Computed values

[HSE06] a-O-In-Ga-Zn (14.3 at.% In, 14.3 at.% Ga and 14.3 at.% Zn, balance O), lead replacing indium (PbIn), site-averaged (remark: this method failed its lab check; a learned potential made the glass): effective Hubbard correlation energy U of the defect in the 0 charge state = -0.35 eV
[HSE06] a-O-Ti (33.3 at.% Ti, balance O), gold in an interstitial position (Au_i), site-averaged (remark: this method failed its lab check; a learned potential made the glass): effective Hubbard correlation energy U of the defect in the +2 charge state = -0.32 eV
[HSE06] a-O-Nb (28.6 at.% Nb, balance O), nickel in an interstitial position (Ni_i), site-averaged (remark: this method failed its lab check; a learned potential made the glass; only 2 of 6 sites gave a value): effective Hubbard correlation energy U of the defect in the +1 charge state = 0.58 eV
[HSE06] a-O-Hf-Si (16.7 at.% Hf and 16.7 at.% Si, balance O), hydrogen in an interstitial position (H_i), site-averaged (remark: this method failed its lab check; a learned potential made the glass; only 6 of 12 sites gave a value): effective Hubbard correlation energy U of the defect in the 0 charge state = -2.67 eV
[HSE06] a-O-Sn (33.3 at.% Sn, balance O), holes trapped by the film itself, site-averaged (remark: this method failed its lab check; a learned potential made the glass): effective Hubbard correlation energy U of the defect in the +1 charge state = -0.78 eV
[HSE06] a-O-Zr-Si (16.7 at.% Zr and 16.7 at.% Si, balance O), arsenic replacing silicon (AsSi), site-averaged (remark: this method failed its lab check; a learned potential made the glass): effective Hubbard correlation energy U of the defect in the 0 charge state = -1.81 eV
[HSE06] a-Al-N (50 at.% N, balance Al), missing nitrogen atom (VN), site-averaged (remark: this method failed its lab check in oxides; a learned potential made the glass; only 3 of 6 sites gave a value): effective Hubbard correlation energy U of the defect in the 0 charge state = 0.05 eV
[HSE06] a-O-Te (33.3 at.% Te, balance O), hydrogen replacing oxygen (HO), site-averaged (remark: this method failed its lab check; a learned potential made the glass): effective Hubbard correlation energy U of the defect in the 0 charge state = -1.11 eV